Computed values

orthorhombic Al1 C1 Re2 Tb1 (space group Cmcm, No. 63) by PET-OMat, Reuss's bound at 300 K, on a structure that the potential relaxed and DFT didn't → bulk modulus in the Reuss approximation at 300 K computed with a machine-learned force field 181.3 GPa